Calculated properties

[r²SCAN] rhombohedral V7Mn8Si in R-3m: net spin moment = 0.3 μB per atom
[r²SCAN] trigonal Ta2MoN5 in P321: volumetric mass density = 9.41 g/cm3, formation energy ΔE_cp relative to the most competing phases = 247 meV per atom, atomisation energy per atom = 6.45 eV per atom, DOS at the Fermi level = 0.31 per eV per atom
[r²SCAN] NiSi2O6 in P42/mnm: net spin moment = 0.0 μB per atom
[r²SCAN] rhombohedral LiLaTc2O6 in R3: average volume per atom = 12 Å³ per atom
[r²SCAN] hexagonal Nb3VBe4B4 in P-6m2: shear modulus μ = 211 GPa, modulus of elasticity = 485 GPa
[r²SCAN+rVV10] rhombohedral AlSbO3S in R-3: volumetric mass density = 3.52 g/cm3, formation energy ΔE_cp relative to the most competing phases = 215 meV per atom, atomisation energy per atom = 4.86 eV per atom
[r²SCAN] Sr2RhSe3F in Pc: volumetric mass density = 5.37 g/cm3, formation energy ΔE_cp relative to the most competing phases = 65 meV per atom, atomisation energy per atom = 4.54 eV per atom
[r²SCAN] (11-20)-oriented hexagonal LiBa3RuIrO9 surface in P63mc: γ_surf = 0.8 J m⁻²
[r²SCAN+rVV10] Sr2SnC3 in P-1 (remark: the magnetic order is undecided): maximum local moment m_max = 0.06 μB, magnetization = 0.02 T, absolute value of the spin polarization at E_F = 2 %
[r²SCAN+U] rhombohedral NiMnTi2O6 in R3: K_0 = 188 GPa
[r²SCAN+U] tetragonal Mn2SiO6 in P42/mnm: shear modulus μ = 155 GPa, modulus of elasticity = 390 GPa
[r²SCAN+rVV10] triclinic La2BiS5 in P-1: calculated band gap = 1.2 eV
[r²SCAN] ZrNb3Mn6Si2 in P3m1: K_0 = 127 GPa
[r²SCAN+rVV10] K3Mn5Al2Ge2O18 in C2/m: average volume per atom = 11 Å³ per atom
[r²SCAN] monoclinic Cs4KS5 in Cm: calculated band gap = 1.8 eV
[r²SCAN] YFe10Ge2 in I4/mmm: volumetric mass density = 7.30 g/cm3, formation energy ΔE_cp relative to the most competing phases = 50 meV per atom, atomisation energy per atom = 4.64 eV per atom, DOS at the Fermi level = 0.68 per eV per atom